First-principles data

When substitutional Ni on the Ga site at the As core of the vacancy Frank partial in GaAs in F4̄3m (b = 1/3⟨111⟩, ξ = ⟨110⟩, SF plane (111), best core geometry from the search, supercell length 16.0 Å per defect along the line) is calculated with r2SCAN, the Ni nearest-neighbour distance at the dislocation core (q = -1) is 2.28 Å, the net atomic charge of Ni at the dislocation core from Löwdin population analysis, charge state -1 is 0.58 e, the distance of the lowest-energy site from the dislocation core centre, charge state -1 is 1.8 Å and the excess Voronoi volume of its most stable site in the clean dislocation core, for charge state -1 is 2.6 %.